compound  space group  experiment  method  result
NaCdInI3Br  Pnma, orthorhombic  -  HSE06  computed minimum direct band gap 2.78 eV; computed energy gap including spin-orbit interaction 2.61 eV
BaMg2Al2N4  P4/m, tetragonal  -  r²SCAN  computed minimum direct band gap 2.53 eV
NaSrGaTeO6  I-4, tetragonal  -  HSE06  computed minimum direct band gap 2.63 eV
Cu2AlBTe4  I-4  -  HSE06  computed minimum direct band gap 2.16 eV; computed energy gap including spin-orbit interaction 1.78 eV; crystal density 5.69 g cm⁻³; decomposition energy ΔE_d (compound minus competing phases) 74 meV atom⁻¹
Zn11SnTe8Se4  P1, triclinic  -  HSE06  computed minimum direct band gap 2.15 eV
Al2S3  R-3c, rhombohedral  Al2S3 (P61): band gap = 4.1 eV  HSE06  computed minimum direct band gap 3.69 eV
CaAs2O6  P-31m, trigonal  -  HSEsol  computed minimum direct band gap 6.35 eV; crystal density 4.71 g cm⁻³; decomposition energy ΔE_d (compound minus competing phases) -93 meV atom⁻¹
Cu2CdHfS4  I-4, tetragonal  -  HSE06  computed minimum direct band gap 2.79 eV; computed energy gap including spin-orbit interaction 2.44 eV
CsAlTe2  I4/mcm, tetragonal  -  r2SCAN+rVV10  computed minimum direct band gap 2.55 eV
In4TiSe4S4  R3m, rhombohedral  -  HSE06  computed minimum direct band gap 1.27 eV
ScPaS4  C2/m  -  HSE06  computed minimum direct band gap 2.35 eV; computed energy gap including spin-orbit interaction 2.24 eV
Ac2GaN3  Cmc2_1, orthorhombic  -  HSE06  computed minimum direct band gap 1.61 eV; computed energy gap including spin-orbit interaction 1.19 eV